Simulation summary

HfTeH₂(11-20) slab (R3m), 8.9 Å film
functional: sX-LDA
calculated energy band gap: 1.14 eV

CsRbBr₂F₂(100) slab (I4mm), 10.4 Å film
functional: MS1
calculated energy band gap: 2.70 eV

NaLiZnO2 (C2/m), (100) surface, 5.3 Å film
functional: hybrid DFT (HSE06)
calculated energy band gap: 3.36 eV

TiNb₄C₄(001) slab (I4/m), 8.9 Å film
functional: DFT (r2SCAN)
calculated energy band gap: 0.00 eV

NiCu(100) slab (Pnma), 3.5 Å film
functional: hybrid DFT (HSE06)
calculated energy band gap: 0.00 eV

RbLiWO₄(100) slab (I-4), 11.5 Å film
functional: hybrid DFT (HSE06)
calculated energy band gap: 6.05 eV

NiSn2 (Pnma), (010) surface, 8.0 Å film
functional: hybrid DFT (HSE06)
calculated energy band gap: 0.00 eV

Ru5Pt2 (Immm)
functional: r2SCAN+SOC
calculated energy band gap: 0.00 eV